First-principles data

crystal, space group, functional, vibrational free energy at 50 K [meV/atom], vibrational free energy at 100 K [meV/atom], vibrational free energy at 200 K [meV/atom], vibrational free energy at 298 K [meV/atom], vibrational free energy at 600 K [meV/atom], vibrational free energy at 1000 K [meV/atom]
stannite SnMnCu2Se4, I-42m, r2SCAN meta-GGA, 25, 19, -4, -40, -191, -451